DFT results

Sr₃MnFeO₇ in I4mm, No. 107 by DFT (r2SCAN) -> density of states within about 0.4 eV of the Fermi level 0.105 states/eV per atom, spin polarisation near the Fermi level 53.25 %, largest spin moment on one atom 3.142 μB
Li₁₄P₂N₆O₃ in P-3, No. 147, under biaxial strain of -1.2% in the (0001) plane by HSE06@PBE -> theoretical band gap 5.25 eV
wurtzite AlP in P63mc, -2.25% biaxial strain in the (0001) plane by DFT (PBEsol) -> strain normal to the (0001) plane 1.237 %
CsKS in Pnma, No. 62 by PET-OMat-S+D3(BJ) (machine-learned potential) -> volume 34.3 Å³ per atom
Ta₃TiC₂Pb₂ in P3m1, No. 156 by DFT (PBEsol) (remark: without LO-TO splitting) -> top optical phonon 670 cm⁻¹
C7H5Br2NO2 in P-1, -1.5% uniaxial strain along [001] by MN12-SX -> theoretical band gap 3.72 eV
CuCdAlS₃ in Cm, No. 8 by RPA@r2SCAN -> energy of formation -1.00 eV per atom
HfVO₄ in P4/nmm, No. 129 by LAK -> net moment 0.17 μB per atom